{"compound": "orthorhombic HfTiSiGeO8", "space_group": "Imm2", "method": "DFT (r2SCAN)", "remark": "doubtful: the cell and its end members may not have kept one structure", "excess enthalpy over a mechanical mixture of Imm2 HfTiGe2O8 and Imm2 HfTiSi2O8 [meV/atom]": 2.592}
{"compound": "Ni3N", "space_group": "P6322", "method": "optB88-vdW", "DOS within ~0.4 eV of EF [states/eV per atom]": 0.712}
{"compound": "rhombohedral Nb7Rh", "space_group": "R-3m", "system": "neutral Nb-site vacancy (V_Nb) (site 3 of 3), in the rhodium-rich limit, using a cell of 32 atoms", "method": "TM", "remark": "doubtful: it includes the strain energy of another functional's geometry", "E_form [eV]": 3.58}
{"compound": "tetragonal ordered In0.6Ga0.4Te", "space_group": "I4/mmm", "method": "DFT (PBEsol)", "remark": "without LO-TO splitting", "ω_max(Γ) [1/cm]": 129}